DFT results

r²SCAN, with faces that a learned potential relaxed and DFT didn't gives TaNbIr6 in Fm-3m a 5 nm particle formation energy from slabs optimized with a machine learning potential rather than DFT of -0.298 eV/atom.